Compound; Symmetry; Case; Theory; Remark; Result
Mo (110), bare; -; "H2 adsorbed on a full inhibitor layer of hexanethiol (bound by HexSH → C6H13* + S* + ½ H2; 2.6 per nm²), 1.54 nm² cell"; transition-state theory on optB88-vdW//r2SCAN+rVV10; r2SCAN+rVV10 missed its lab check on layers' densities and losses; "Arrhenius activation energy of molecular desorption at 250 °C 0.03 eV; lg(k_des/s⁻¹), molecular desorption, T = 150 °C 12.0; lg(k_des/s⁻¹), molecular desorption, T = 250 °C 12.1; lg(k_des/s⁻¹), molecular desorption, T = 350 °C 12.1; lg(k_des/s⁻¹), molecular desorption, T = 450 °C 12.1"
rock salt-type Al0.67Sc0.33N:Mg,Ti (2.08% Mg, 2.08% Ti, relative to all cations); -; stress-free, one quasi-random Al30Sc16TiMgN48 cell; r2SCAN+rVV10; -; "ECN of Al 5.8; d_mean(Al), bond length 2.071 Å; ECN of Sc 5.9; d_mean(Sc), bond length 2.163 Å; ECN of Mg 5.9; d_mean(Mg), bond length 2.153 Å"
monoclinic HfO2; P2_1/c, monoclinic; copper in an interstitial position, charge +2, spin 1/2, about Ci symmetry, nucleus: O with 1 Cu at 1.91 Å and 3 Hf at 2.15 to 2.21 Å, 1.91 Å from the atom with the most spin, mean of 2 alike; HSE06; -; p-orbital spin population in the atom's PAW sphere 0.077 electrons
Al2Y; Fd-3m, cubic; vacant aluminum site; RPBE + dilute-defect thermodynamics with r2SCAN vibrations; the same calculation in r2SCAN missed its lab check on diffusion in compounds; "base-10 logarithm of the equilibrium number of defects per lattice site at 400 °C in the stoichiometric compound -10.6; lg cd at thermal equilibrium, 400 °C, +0.2 at.% Al off stoichiometry, cd per lattice site -13.2; lg cd at thermal equilibrium, 400 °C, +0.2 at.% Y off stoichiometry, cd per lattice site -7.8"
Ru (0001), bare; -; "reaction HfCp(NMe2)3 → C11H22HfN3* + H* (by C-H scission; HfCp(NMe2)3 = (cyclopentadienyl)tris(dimethylamido)hafnium) at a full inhibitor layer of methanesulfonic acid (bound by MeSO3H → CH3SO3* + ½ H2; 5.7 per nm²), 1.57 nm² cell"; rev-vdW-DF2//r2SCAN+rVV10; "not checked against measurements; a higher saddle may lie on the way; an inhibitor lifts off the surface, over an unknown barrier; includes a rearrangement of the surface; the inhibitors move aside, over an unknown barrier"; "transition-state energy relative to the separated reactants 0.55 eV; activation barrier from the adsorbed state 1.19 eV; inhibitor-induced shift in transition-state energy (inhibited minus uninhibited surface, each at its best site) 2.88 eV"
amorphous oxide with a metal composition of In:Ga:Zn = 4:2:3; -; "Zn atom (neighbours O at 1.89, 1.96, 1.99 and 2.03 Å; nearest metal Zn at 2.94 Å), defect-free, quenched sample 6"; HSE06 ΔSCF on r2SCAN geometries; "not checked against measurements; a learned potential made the glass"; ΔBE(Zn 2p) relative to the Zn mean in the defect-free film -0.31 eV
sinoite (Si2N2O); -; oxygen on the nitrogen site neighboring a vacant silicon site, charge -2, spin 1/2, about C1 symmetry, nucleus: Si with 1 O at 1.63 Å and 3 N at 1.66 to 1.73 Å, 1.66 Å from the atom with the most spin; PBEsol on HSE06 geometries; -; Voronoi atomic spin population ρ 0.010 electrons
buckled-dimer p(2×2) phase of the clean Si0.5Ge0.5 (100) face; -; reaction Ge2H6 → GeH2(GeH3)* + H*, 1.22 nm² cell, gas at 10 Pa; transition-state theory on r2SCAN+rVV10; "this method missed its lab check on sticking probabilities; a lower path may exist; one random arrangement of the alloy; the product can fall back, so it assumes a further step that takes 1 s"; "log₁₀ of the net reaction rate per surface site (s⁻¹) at 150 °C, side reactions ignored 4.3; log₁₀ of the net reaction rate per surface site (s⁻¹) at 250 °C, side reactions ignored 3.9; log₁₀ of the net reaction rate per surface site (s⁻¹) at 350 °C, side reactions ignored 3.3; log₁₀ of the net reaction rate per surface site (s⁻¹) at 450 °C, side reactions ignored 1.7"
amorphous SiCN:H with a hydrogen content of 39 at.% (simulation cell Si36N22C28H54); -; reaction Si-C + NH3 → Si-NH2 + H-C of one molecule with one Si-C bond, at one 1.92 Å bond picked for a low transition state, with the attacked Si bonded to 2 N and 2 C, and the leaving C to 1 H and 3 Si at angles of 93°, 102° and 146° to the bond; transition-state theory on r2SCAN+rVV10; "not checked against measurements; the glass is a bond-switching model; may be several orders of magnitude too high; no tunnelling or back reaction"; "log10 of the first-order rate constant in s⁻¹ at 25 °C for a molecule adjacent to the bond -9.2; log10 of the reaction rate per bond in s⁻¹ at 25 °C, in equilibrium with the gas at 1 bar -9.2"
NiAl; Pm-3m; Ga on Ni's site at the antiphase boundary on (112), with a shift of 1/2[11-1]; RPBE on r2SCAN geometries; not checked against measurements; segregation energy at the site closest to the fault plane (negative = bound) -0.872 eV
amorphous ternary oxide containing indium and gallium in a mole ratio of 2 to 1; -; "In atom (neighbours O at 2.15, 2.16, 2.19, 2.20 and 2.32 Å; nearest metal In at 3.09 Å; 2.14 Å from the defect) with the most spin in its sphere at an O vacancy (charge +1; the missing O was bonded to 4 In; nearest metals In at 2.1 Å, In at 2.2 Å, In at 2.3 Å, In at 2.7 Å and Ga at 3.6 Å)"; HSE06 on r2SCAN geometries; "a learned potential made the glass; this form is never the stable one in HSE06"; "local s spin magnetization inside the PAW sphere 0.074 electrons; p-orbital spin population in the atom's PAW sphere 0.058 electrons; d component of the site-projected spin magnetisation (PAW sphere) 0.012 electrons"
ZB GaAs; -; hafnium dopant on a gallium site, charge +1, no free-carrier scattering; HSE06 (partly with r2SCAN force constants) + T-matrix and Boltzmann transport; "the same calculation in r2SCAN missed its lab check on dopants that give free carriers; the defect's scattering is probably a little low; from a small supercell, whose images affect the defect strongly"; "defect density threshold for 10% suppression of κph at room temperature 5e+18 cm⁻³; defect density threshold for 50% suppression of κph at room temperature 1e+20 cm⁻³"
2H-MoS2; P6_3/mmc, hexagonal; titanium dopant on a molybdenum site; DD-RSH-CAM; "less sure for a partly filled d or f shell; this method missed its lab check"; "double acceptor level (-1/-2) above Ev 0.84 eV; double acceptor level (-1/-2) below Ec 0.63 eV"
quartz (SiO2); P3_221, trigonal; gold in an interstitial position, net spin 0 μB at charge +1 and 1 μB at charge 0; r²SCAN; "one charge is never the lowest (negative U); such values missed their lab check"; 0 K emission peak width (FWHM) for capture of a VBM hole by the 0 charge state 0.55 eV
dissociative electron ionisation of an isolated MoH(CO)4 molecule into MoH(CO)3⁺, neutral CO and 2 outgoing electrons; -; -; B2GP-PLYP-D3(BJ)//ωB97X-D3(BJ); not checked against measurements; thermochemical threshold at 0 K 8.87 eV
amorphous SiOₓ with x = 1.75 (modelled as Si40O70); -; reaction Si-Si + HF → Si-F + H-Si of one molecule with one Si-Si bond, at the bond with the lowest transition state found; r2SCAN+rVV10; "barely checked against measurements; the glass is a bond-switching model; probably about 0.2 eV too low, to judge by coupled cluster on molecules; a higher saddle may lie on the way"; ΔE‡ relative to the molecule's lowest minimum beside the bond 1.51 eV
perovskite CaTiO3 with 1 Y for Ti and 1 Nb for Ti in 8 formula units; -; lowest arrangement found, stress-free, space group P1, pseudocubic axes a ≤ b ≤ c; PBEsol on r2SCAN+rVV10 geometries; not checked against measurements; "⟨Z*aa⟩ of Ca 2.45 e; average Z*bb(Ca) 2.44 e; mean Born effective charge Z*cc of Ca 2.45 e; ⟨Z*aa⟩ of Ti 6.34 e; average Z*bb(Ti) 6.27 e; mean Born effective charge Z*cc of Ti 6.12 e"
asymmetric 43.1° grain boundary (3 -15 5)/(13 -9 3) (Σ37) in fluorite CoSi2; -; -; RPBE; not checked against measurements; grain boundary energy per unit area 1 J/m²
an interstitial N2 molecule in amorphous InGaZnO4 of low density (5.53 g/cm³); -; at a site beside a void where it rests at charge 0 as an N2 molecule, with N bonded to no metal, and N bonded to no metal, Fermi level at the conduction band minimum, against N2 gas; DD-PBE0; "a learned potential made the glass; not checked against measurements; without dispersion; one site in one model"; charged-state formation energy (q = 0) 0.78 eV
gas-phase reaction Ru(tmm)(CO)2 + Si(OH)(NH2)3 → RuH(OSi(NH2)3)(tmm)(CO)2; -; "second reactant: a molecular model of a silanol on nitride; surface modeled: silicon nitride; tmm: trimethylenemethane"; r2SCAN-D4//ωB97X-D3(BJ); "not checked against measurements; the pair has a much lower bound form, so the molecule may stay on the site instead; the new group bends back onto the metal, which a surface may not allow; a species has a lower, rearranged form; a species is a high-lying triplet, not what would really form"; enthalpy of reaction at 298 K 55.0 kJ/mol
NH3-aided reaction of Si(NH2)2F-NHSiH3 (SiN cluster model) with liquid water to break the Si-N bond; -; 3 further explicit waters, etchant at 1 mol/L, associative path; B3LYP-D4/C-PCM; "this method missed its lab check; probably overstates the barrier, as another protonated group would leave first; another path, with a much lower barrier, may be taken instead; ωB97M-V's Si-N barriers are far below those from measured etch rates"; ΔG at 25 °C from the lower to the upper of the two points defining the ωB97M-V barrier 41.7 kJ/mol
Si-for-Al substitution at the Σ9 (221)[1-10] STGB of CsCl-type RuAl; -; one solute atom per 0.80 nm²; PBEsol; not checked against measurements; impurity segregation energy at the most favourable site with respect to a substitutional lattice site in bulk RuAl (negative = exothermic) -0.30 eV
anatase TiO2 co-doped with 1 Ca and 2 Ta on Ti sites per 8 formula units; -; lowest arrangement found, stress-free, space group P1, the ideal anatase cell's axes a ≤ b; PBEsol; the same calculation in PBEsol on the r2SCAN+rVV10 structure missed its lab check; "ε∞,aa 5.79; ε∞ (E ∥ b) 5.62; optical dielectric constant along the c axis 5.23"
zinc-blende InP; F-43m, cubic; oxygen dopant on a phosphorus site, with the pure elements as reservoirs; rev-vdW-DF2 with HSE06 band edges; not checked against measurements; "defect formation energy at mid-gap -1.13 eV; most stable charge state with the Fermi level at midgap 1 e"
[Ca(NH3)(OH)(H2O)4]+ in water; -; octahedral, singlet; B3LYP-D4/C-PCM with no outer waters; -; "Ca-NH3 coordination bond length 2.514 Å; r(Ca-OH) 2.162 Å; d_min(Ca–OH2) 2.398 Å; d_max(Ca–OH2) 2.430 Å"
SiBCN (amorphous, 8 at% H, model formula Si28B24N54C8H10); -; one NH3 molecule, at one cell's bottleneck, in a ring of 6 Si, 3 B, 2 C and 7 N atoms, centred 1.44 Å from the nearest atom of the undisturbed glass, closest contact N to H 1.99 Å; rev-vdW-DF2 on r2SCAN+rVV10 geometries; "not checked against measurements; the glass is a bond-switching model; for the intact gas, which may also react with the glass"; permeation barrier (highest point on the lowest-barrier path through the glass, relative to the free gas) 0.71 eV
vacant O site in amorphous Ga–Zn oxide (Ga:Zn = 1:5); -; 150-atom sample no. 1; HSE06 + transition-state theory with r2SCAN prefactors; "a learned potential made the glass; not checked against measurements"; "log10 D (cm²/s) at 100 °C, EF at the CBM, with trapping in charge state 0 -21.5; log10 D (cm²/s) at 200 °C, EF at the CBM, with trapping in charge state 0 -17.3; log10 D (cm²/s) at 300 °C, EF at the CBM, with trapping in charge state 0 -14.6; log10 D (cm²/s) at 400 °C, EF at the CBM, with trapping in charge state 0 -12.7"
gas-phase reaction of IrCl(CO)3 with Si2H6 giving the oxidative-addition product Ir(SiH3)2Cl(CO)3; -; -; PW6B95-D3(BJ)//ωB97X-D3(BJ); the same calculation in ωB97M-V missed its lab check on transition metals' reaction enthalpies; enthalpy of reaction at 298 K -85.6 kJ/mol
bare Cu(100); -; ordered monolayer of the phosphonic acid C8H19O3P (R-PO(OH)2 → RPO3* + H2, R = octyl), 4.51 molecules per nm², 2 per cell; BEEF-vdW on rev-vdW-DF2 geometries; "this kind of calculation missed its lab check; such changes were mostly too negative"; work function difference (coated minus uncoated) 0.21 eV
WHCp adsorbed on W(110); -; -; r2SCAN+rVV10//rev-vdW-DF2; the same calculation in rev-vdW-DF2 missed its lab check; formation energy relative to W(s), CH4(g) and H2(g) 4.33 eV
gas-phase abstraction pathway from MoO2Cl2 + SiH3 to MoO2Cl + SiH3Cl; -; -; ωB97X-D3(BJ); -; "entropy of reaction at 298 K and 1 bar 17.4 J/(mol K); ZPE correction to ΔH_rxn 7.1 kJ/mol"
gaseous MoCp(allyl); -; name: (allyl)(cyclopentadienyl)molybdenum; PBE0-D3(BJ)//ωB97X-D3(BJ); "not checked against measurements; a ground state's spin is unsure"; "first vertical ionization energy 6.51 eV; IE_ad 5.94 eV; electron affinity (vertical) 0.44 eV; adiabatic electron affinity (EA_a) 0.73 eV; vertical detachment energy of the anion 0.85 eV"